First-principles data

C$_6$H$_6$N$_4$O$_2$ [P$\bar{1}$] by r²SCAN+rVV10 => number of electrons in occupied 2p states per C atom 2.3, carbon 2p band centre (filled states only, valence band top at zero) -5.66 eV, number of electrons in occupied 1s states per H atom 0.5, hydrogen 1s band centre (filled states only, valence band top at zero) -6.92 eV, number of electrons in occupied 2p states per O atom 4.7, oxygen 2p band centre (filled states only, valence band top at zero) -2.90 eV
CaLaY$_2$Bi$_4$ [P2/m] by r²SCAN+rVV10 => number of electrons in occupied 5d states per La atom 2.0, number of electrons in occupied 4f states per La atom 0.2, barycentre of the filled part of the La 4f band referenced to the Fermi energy -0.83 eV, number of electrons in occupied 4d states per Y atom 1.9, number of electrons in occupied 6s states per Bi atom 1.7, barycentre of the filled part of the Bi 6s band referenced to the Fermi energy -10.01 eV
Fe$_2$NiRuP$_2$ [Pmc2$_1$] by r²SCAN => number of electrons in occupied 3d states per Fe atom 6.9, barycentre of the filled part of the Fe 3d band referenced to the Fermi energy -2.60 eV, number of electrons in occupied 3d states per Ni atom 8.8, barycentre of the filled part of the Ni 3d band referenced to the Fermi energy -2.86 eV, number of electrons in occupied 4d states per Ru atom 7.4, barycentre of the filled part of the Ru 4d band referenced to the Fermi energy -2.98 eV
YBO$_3$ [Pnma] by r²SCAN => number of electrons in occupied 4d states per Y atom 1.1, yttrium 4d band centre (filled states only, valence band top at zero) -3.17 eV, number of electrons in occupied 2p states per B atom 1.0, boron 2p band centre (filled states only, valence band top at zero) -4.39 eV, number of electrons in occupied 2p states per O atom 4.9, oxygen 2p band centre (filled states only, valence band top at zero) -2.67 eV